Computed values

Task: estimate the MACE-MPA-0 (machine-learned potential) result for Co4 Pd1 Pt3 [I4/mmm].
Answer: Θ<sub>D</sub> (elastic) 378.4 K

Task: estimate the DFT (PBEsol) result for ordered AlAs<sub>0.875</sub>Sb<sub>0.125</sub> [P-4m2].
Answer: Θ<sub>D</sub> (elastic) 365.3 K

Q: What does DFT (PBEsol) give for Br1 Li1 S1 Zn1 [P3m1]?
A: The Θ<sub>D</sub> (elastic) is 258.6 K.

Task: estimate the DFT (PBEsol) result for La1 Pd1 Pt4 [Cmmm].
Answer: Θ<sub>D</sub> (elastic) 282.2 K

Task: estimate the vdW-DF3-opt1 result for In1 K1 Se2 [P-3m1].
Answer: Θ<sub>D</sub> (elastic) 238.9 K

Task: estimate the LC-ωPBE result for Cs2 Li1 Na1 Se4 Zn2 [C222].
Answer: Θ<sub>D</sub> (elastic) 215.5 K

Task: estimate the DFT (PBEsol) result for Be1 Ge1 N2 [I-42d].
Answer: Θ<sub>D</sub> (elastic) 852.1 K

Task: estimate the DFT (PBEsol) result for Al1 Mn1 Sn1 [Pnma].
Answer: Θ<sub>D</sub> (elastic) 447.5 K

Q: What does DFT (PBEsol) give for Ba1 I1 Se1 [Immm]?
A: The Θ<sub>D</sub> (elastic) is 118.5 K.

Task: estimate the DFT (PBEsol) result for Al2 Cu1 Pd1 [P4/mmm].
Answer: Θ<sub>D</sub> (elastic) 394.6 K

Q: What does DFT (PBEsol) give for Ni3 Ti2 [C2/m]?
A: The Θ<sub>D</sub> (elastic) is 400.3 K.

Task: estimate the DFT (PBEsol) result for Bi1 Na2 O6 Ta1 [R3].
Answer: Θ<sub>D</sub> (elastic) 440.6 K